DFT results

Al(CH3)I2* → AlI2* + CH3* on Cu(111)
functional: rev-vdW-DF2
remark: this method puts whole depositions too far uphill
reaction energy (each species adsorbed separately): 1.03 eV

SiH2F(a) → SiH2(a) + F(a) on the Ir(111) facet
functional: rev-vdW-DF2
remark: not checked against measurements
reaction energy (each species adsorbed separately): 0.89 eV

dissociation step H2(a) → 2 H(a) over Ru(0001) with an acac surface density of 1.9 nm⁻², 1.59 nm² cell, acac: acetylacetonate
functional: rev-vdW-DF2
remark: not checked against measurements; an adsorbed state may be short-lived
reaction energy (each species adsorbed separately): -0.71 eV

the reaction MoCpN* → MoN* + (Cp)* on Mo(110)
functional: r2SCAN+rVV10//rev-vdW-DF2
remark: this method puts whole depositions too far uphill
reaction energy (each species adsorbed separately): 0.32 eV

(101)-oriented alpha-cristobalite SiO2 with a silanol number of 4.9 OH/nm2 (all single silanols), reaction O-AlMe2* + OH → O-AlMe(CH2)* + H2O (hydrogen abstraction by a radical; following O-H* + AlMe3 → O-AlMe2* + CH4; the grafted Al is bonded to one O and one OH of the surface), 1.63 nm² cell
functional: HSE06-D3(BJ)//r2SCAN+rVV10
remark: not checked against measurements
reaction energy (from the separated reactants to the separated products): -0.84 eV
reaction energy (from the separated reactants to the adsorbed products, before desorption): -1.01 eV
desorption energy of the gaseous product: 0.17 eV

amorphous HfO2 with 6.7 OH/nm², reaction Hf(NEtMe)4 → HfC12H32N4(H)* (in which the surface's O-H bond parts, with what it took from the surface in brackets; Hf(NEtMe)4 = tetrakis(ethylmethylamido)hafnium) at a full inhibitor layer of butanethiol (bound by BuSH + OH* → C4H9S* + H2O; 3.3 per nm²), 1.19 nm² cell
functional: rev-vdW-DF2//r2SCAN+rVV10
remark: not checked against measurements; one patch of a glass that a learned potential made
reaction energy (from the separated reactants to the adsorbed products): -1.13 eV

formation of SiF3* and an adsorbed fluorine atom from SiF4* on silicon-terminated C49-type TiSi2(021) (Miller indices for a < c < b)
functional: optB88-vdW//rev-vdW-DF2
remark: not checked against measurements
reaction energy (each species adsorbed separately): -0.43 eV

surface reaction H2O2(ads) → 2 OH(ads) on Rh(111) with CH3C preadsorbed at a coverage of 6.0 nm⁻², 1.01 nm² cell
functional: RPBE//rev-vdW-DF2
remark: not checked against measurements
reaction energy (each species adsorbed separately): -2.14 eV